r2SCAN+rVV10//rev-vdW-DF2 run on the reaction SiH3N(CH3)2* → N(CH3)2* + SiH3* on Si-terminated CoSi2(111) precovered with 2.7 Me-amd per nm², 1.49 nm² cell, Me-amd: N,N'-dimethylacetamidinate (remark: the same calculation in rev-vdW-DF2 missed its lab check on clean surfaces' barriers; the layer has a lower arrangement that the search missed; the layer rearranges into a higher form than its reference, and a lower one may exist; only an estimate, as no saddle converged) finished: apparent activation barrier, referenced to the gas-phase reactant = 0.62 eV
r2SCAN meta-GGA run on indium zinc oxide (amorphous, 5 In per 1 Zn), O atom (bonded to 3 In; 3.49 Å from the defect) at interstitial H (charge -1; as H on metal; nearest metals In at 1.9 Å, In at 1.9 Å, In at 2.3 Å, In at 3.0 Å and Zn at 3.6 Å) (remark: such values missed their lab check; a learned potential made the glass; usually not the lowest form at this charge) finished: C_Q(¹⁷O) = 5.23 MHz, η (EFG) = 0.33
ωB97X-D3(BJ) run on gaseous Y(iPr-fmd)3, name: tris(N,N'-diisopropylformamidinato)yttrium finished: central atom–ligand distance d(Y–N) = 2.355 Å, narrowest N–Y–N angle = 58 deg, widest N–Y–N angle = 151 deg
ωB97M-V//ωB97X-D3(BJ) run on gaseous Sn(iPr-amd), name: (N,N'-diisopropylacetamidinato)tin (remark: not checked against measurements) finished: adiabatic ionisation energy = 5.48 eV
HISS run on intact Si–O bond near the interface between HfSiO4 and Si(001), 0.1 Å into the Si from interface 1, the upper (001) face of Si against HfSiO4, total charge 0, reaction: among the atoms of Si-O + H2O, a step that breaks O-H and forms Si-O and O-H (remark: one path at one site in one model; a more direct path may be much lower; not checked against measurements) finished: saddle-point energy relative to the neutral site and H2O at infinite separation = 1.54 eV
r2SCAN-D4//ωB97X-D3(BJ) run on the reactant complex of the gas-phase ligand exchange MoO2F2 + Al(N(CH3)2)3 → MoO2(N(CH3)2)F + Al(N(CH3)2)2F, singlet (remark: not checked against measurements) finished: enthalpy minus the summed enthalpies of the isolated reactants, all at 298 K = -163.4 kJ/mol
TASK run on O interstitial near the amorphous ZrO2/amorphous Al2O3 interface, 5.1 Å into the amorphous Al2O3 from interface 2, bonded to 2 O at charge +2, bonded to 3 Al at charge -2 (remark: one site in one model; a metastable level in HSE06; the defect moves or rebonds away from this site; not converged with the cell's size; the same calculation in HSE06 missed its lab check) finished: (-1/-2) charge transition level above the VBM of amorphous ZrO2 = 1.02 eV
HSE06 on r2SCAN geometries run on indium zinc oxide (amorphous, 1 In per 2 Zn), O atom (bonded to 1 In and 3 Zn; 2.96 Å from the defect) at an O vacancy holding one H (charge +1; as H on metal; the missing O was bonded to 2 In and 1 Zn; nearest metals Zn at 1.8 Å, In at 2.0 Å, In at 2.3 Å, In at 3.2 Å and Zn at 3.5 Å) (remark: such values missed their lab check; a learned potential made the glass) finished: C_Q(¹⁷O) = 3.06 MHz
rev-vdW-DF2 with spin-orbit coupling run on Janus WSSe homobilayer with atomic sequence S-W-Se-Se-W-S and stacking sequence AbA BcB from bottom to top, under a vertical pressure of 1 GPa, sites lettered from the bottom, anions in capitals (remark: not checked against measurements) finished: VB edge position at K relative to E_vac on the upper side = -5.794 eV, fraction of the VBM probability density in layer 1 from the bottom = 2 %, fraction of the VBM probability density in layer 2 from the bottom = 98 %, CBM energy at 0.55 of the distance from Γ to K, referenced to the top-surface vacuum level = -4.575 eV, layer-resolved CBM weight (layer 1, numbered bottom to top) = 60 %, layer-resolved CBM weight (layer 2, numbered bottom to top) = 40 %
PBEsol ΔSCF on r2SCAN+rVV10 geometries run on hydroxyl-covered α-Al2O3(1-102) bearing 4.1 bridging and 4.1 terminal OH per nm², surface Al atom (bonded to 5 O, and to Cl of the adsorbate; 1.6 Å below the adsorbate-free surface's top heavy atom) beside reacted SiH2Cl2 (split into ClH2Si (on O) and Cl (on Al)), coverage 0.82 per nm² (remark: its lab check passed, but had no case like this; other products may be lower) finished: ΔBE(Al 2p3/2) vs. the substrate peak = 0.31 eV
r2SCAN meta-GGA run on interstitial N at the coincidence interface of Al3Sc(111) with N-terminated wurtzite AlN(000-1), most stable site, one solute atom per 1.16 nm², matched at 4:13 surface cells, rotated by 13.9°, AlN strained by 3.2% and 3.2% (remark: an idealized interface, with no sites tried inside the AlN) finished: distance from the N solute to the nearest Al atom = 1.85 Å, distance from the N solute to the nearest Sc atom = 2.06 Å, net Bader charge of the N solute = -2.26 e, Voronoi atomic volume of segregated N = 11.6 Å^3
PBEsol ΔSCF on r2SCAN+rVV10 geometries run on α-cristobalite SiO2(101) with 4.9 single silanols per nm², C atom (in a molecule with no bond to the surface; bonded to 3 H and O; one of 3 alike) of intact adsorbed Si(nPr)(OMe)3, coverage 0.61 per nm² (remark: its lab check passed, but had no case like this) finished: EB(C 1s) (adsorbate-free surface E_vac = 0, calibrated to one experimental line) = 292.33 eV
r2SCAN+rVV10 run on amorphous SiOₓ with x = 1.75 (modelled as Si40O70), reaction Si-O + HBr → Si-Br + H-O of one molecule with one Si-O bond, at one 1.63 Å bond picked as typical, with the attacked Si bonded to 3 O and 1 Si, and the leaving O to 2 Si at an angle of 147° to the bond (remark: this method missed its lab check on reaction energies; the glass is a bond-switching model; the attacked bond doesn't fully break) finished: ΔG_rxn (25 °C, each gas at 1 bar) = 1.77 eV, ΔG_rxn (400 °C, each gas at 1 bar) = 2.36 eV, ΔG_rxn (900 °C, each gas at 1 bar) = 3.11 eV
DD-PBE0 on HSE06 geometries run on rutile TiO2 (space group P42/mnm), Ga on Ti's site next to interstitial H, charge -1, spin 1/2, about C1 symmetry, nucleus: O with 3 Ti at 1.86 to 2.04 Å, 2.04 Å from the atom with the most spin (remark: the sign means little, as η is near 1) finished: eQV_zz/h at the ¹⁷O nucleus = 1.27 MHz
r2SCAN meta-GGA run on bixbyite Y2O3, substitutional Bi impurity at the Y site, on the Y site with 6 O neighbours at a mean 2.28 Å, net spin 1 μB at charge -1 and 0 μB at charge -2, in a metastable form at charge -1 (remark: one charge is never the lowest (negative U); such energies were too low in their lab check) finished: E_abs for electron photoemission to the conduction band from q = -2 (vertical) = 2.00 eV
r2SCAN + T-matrix and Boltzmann transport run on wurtzite BeO, substitutional C impurity at the Be site, charge -2, C relaxed off the site, like an interstitial beside a vacancy, no free-carrier scattering, averaged over directions (remark: this method missed its lab check on dopants that give free carriers; the defect's scattering is probably a little low) finished: defect concentration for a 10% reduction in lattice thermal conductivity at 300 K = 4.1e+18 per cm³, defect concentration for a 50% reduction in lattice thermal conductivity at 300 K = 4.5e+19 per cm³
LAK on r2SCAN geometries run on indium zinc oxide (amorphous, 2 In per 1 Zn), O atom (bonded to 2 In and 1 Zn; to 3 In and 1 Zn without the defect; 2.86 Å from the defect) at interstitial H (charge -1; as H on metal; nearest metals In at 1.8 Å, In at 1.9 Å, Zn at 2.9 Å, In at 3.0 Å and In at 3.2 Å) (remark: such values missed their lab check; a learned potential made the glass; usually not the lowest form at this charge) finished: C_Q(¹⁷O) = 3.44 MHz
r2SCAN on HSE06 geometries run on baddeleyite (ZrO2), complex formed by an O-site vacancy and a substitutional Ga impurity at the Zr site, charge +2, spin 1/2, on the O site with 3 Zr at a mean 2.09 Å, about C1 symmetry, nucleus: Zr with 7 O at 2.04 to 2.30 Å, 4.47 Å from the atom with the most spin finished: CQ(⁹¹Zr) = -24.9 MHz, N↑ − N↓ in the atom's Voronoi cell = 0.001 electrons
r2SCAN molecular dynamics run on monoclinic HfO2(-111), bare before 3.1 nm⁻² of HF was added, recoil ejection of HfF from the surface, kick along the outward normal to the group HfF as a whole, which has 5 Hf-O bonds to the surface and whose Hf lies 2.23 Å below the highest atom, 1.31 nm² cell at 0 K, one trajectory after a recoil of 25.49 eV, the departing fragment being the kicked atoms with any ligands that hung on them, less any that have broken away finished: restoring force acting on the outgoing fragment, t = 10.3 fs = 5.11 eV/Å, restoring force acting on the outgoing fragment, t = 22.3 fs = 6.58 eV/Å, restoring force acting on the outgoing fragment, t = 32.8 fs = 7.42 eV/Å, restoring force acting on the outgoing fragment, t = 46.3 fs = 7.91 eV/Å, restoring force acting on the outgoing fragment, t = 61.3 fs = 6.47 eV/Å, restoring force acting on the outgoing fragment, t = 77.8 fs = 3.60 eV/Å
r2SCAN meta-GGA run on PtAl2 (space group Fm-3m), vacancy-mediated migration of Ta, on Al's site, paired with a vacancy of Al (remark: not checked against measurements) finished: Eb(solute–vacancy), with Eb > 0 for attraction = 0.15 eV
harmonic transition-state theory on rev-vdW-DF2 run on the reaction Ru(EtCp)(dmpd)* → Ru(CH3C(CH2)CHC(CH2)CH2)(EtCp)* + H* on Ru(10-15) precovered with 5.9 O per nm², 1.69 nm² cell, dmpd: 2,4-dimethylpentadienyl (remark: this method missed its lab check on clean surfaces' barriers; the layer rearranges into a higher form than its reference, and a lower one may exist; the search may have missed a lower arrangement of the layer; may be too fast, as any rise to the separated fragments isn't counted) finished: log10 of the forward rate constant in s⁻¹ at 200 °C = 3.5, log10 of the forward rate constant in s⁻¹ at 300 °C = 5.1, log10 of the forward rate constant in s⁻¹ at 400 °C = 6.2
DD-PBE0 + transition-state theory with r2SCAN prefactors run on H_i in a-Sn-Zn-O (Sn:Zn = 1:2), 154-atom sample no. 1 (remark: a learned potential made the glass; the activation energy is too high, to judge by measurements on In-Ga-Zn oxides) finished: log10 D (cm²/s) at 100 °C, q = +1 = -18.3, log10 D (cm²/s) at 200 °C, q = +1 = -15.2, log10 D (cm²/s) at 300 °C, q = +1 = -13.1, log10 D (cm²/s) at 400 °C, q = +1 = -11.6
r2SCAN on r2SCAN+rVV10 geometries run on Mo(110), with half a layer of O in threefold hollows (2×1), C atom (in C12H30HfN3; bonded to 3 H and C; one of 6 alike) of reacted Hf(NEt2)4 (split into C12H30HfN3 (on O) and C4H10N (on Mo)), coverage 0.55 per nm² (remark: other products may be lower) finished: ground-state partial charge on C from Bader analysis = 0.07 e, Bader charge on core-ionised C, counting the hole's positive charge = -1.09 e, Bader electrons gained by the adsorbate upon core-hole creation (overestimates the charge transfer) = 0.36, difference between the highest and lowest initial-state C 1s shifts of like atoms = 0.66 eV
HSE06//r2SCAN+rVV10 run on lone Cr adatom on an octahedrally coordinated (1T) SnS2 monolayer (remark: the same calculation in r2SCAN+rVV10 missed its lab check on barriers) finished: hopping barrier along the easiest diffusion direction = 1.150 eV